Simulation summary

LAK on r2SCAN geometries predicts that an O atom (bonded to 1 In, 2 Ga and 1 Zn; 3.64 Å from the defect) at an O vacancy (charge +2; the missing O was bonded to 2 In and 1 Zn; nearest metals In at 2.0 Å, In at 2.1 Å, Zn at 2.3 Å, Ga at 3.1 Å and Zn at 3.2 Å) in amorphous InGaZnO4 of low density (5.24 g/cm³) (remark: such values missed their lab check; a learned potential made the glass; includes a lasting rearrangement of the glass) has a ¹⁷O quadrupolar coupling constant C_Q of 4.48 MHz.